Calculated properties

According to r2SCAN, a freestanding 0.57-nm-diameter nanowire oriented along the [111] direction of OsAl (Pm$\bar{3}$m, No. 221) (10 atoms/cell, cell formula Al$_{5}$Os$_{5}$, 300 K, I ∥ wire axis) (remark: not checked against measurements; partly reconstructed from the ideal cut; magnetic here, unlike the bulk, perhaps spuriously; functionals differ widely on its moments) has a ballistic conductance of 2.01 G₀, a ballistic conductance per cross-sectional area of 0.600 ×10¹⁵ S/m², a ratio to the bulk's ballistic conductance per area of 0.435, a ratio to the bulk's conductivity (at the same constant relaxation time) of 0.234 and a share of the ballistic conductance in the majority spin channel of 50 %.
At the r²SCAN on rescaled PBEsol geometries level, a free-standing 0.46 nm diameter [110] nanowire of Ni (Fm-3m) (4 atoms per repeat, 300 K, current along the wire) (remark: not checked against measurements) shows a ballistic conductance of 2.53 G₀, a ballistic conductance per cross-sectional area of 1.14 ×10¹⁵ S/m², a ratio to the bulk's ballistic conductance per area of 0.674, a ratio to the bulk's conductivity (at the same constant relaxation time) of 1.05 and a share of the ballistic conductance in the majority spin channel of 59 %.
At the PBEsol on rescaled r²SCAN geometries level, a free-standing 0.77 nm diameter [001] nanowire of Al3Hf (I4/mmm) (D022 structure, 24 atoms per repeat, as Al18Hf6, 300 K, current along the wire) (remark: not checked against measurements; partly reconstructed from the ideal cut; functionals differ widely on its moments; its moments gain little, and may vanish with more k-points; very sensitive to the Fermi level) shows a ballistic conductance of 3.01 G₀, a ballistic conductance per cross-sectional area of 0.507 ×10¹⁵ S/m², a ratio to the bulk's ballistic conductance per area of 1.07 and a ratio to the bulk's conductivity (at the same constant relaxation time) of 0.447.
At the PBEsol + non-self-consistent spin-orbit coupling on rescaled r²SCAN geometries level, a freestanding 1.08-nm-diameter nanowire oriented along the [2$\bar{1}$$\bar{1}$0] direction of NbSi$_{2}$ (P6$_{2}$22, No. 180) (30 atoms/cell, cell formula Nb$_{10}$Si$_{20}$, 300 K, I ∥ wire axis) (remark: not checked against measurements; partly reconstructed from the ideal cut; functionals differ widely on its moments; its moments gain little, and may vanish with more k-points; very sensitive to the Fermi level) shows a ballistic conductance of 2.00 G₀, a ballistic conductance per cross-sectional area of 0.171 ×10¹⁵ S/m², a ratio to the bulk's ballistic conductance per area of 0.473 and a ratio to the bulk's conductivity (at the same constant relaxation time) of 0.211.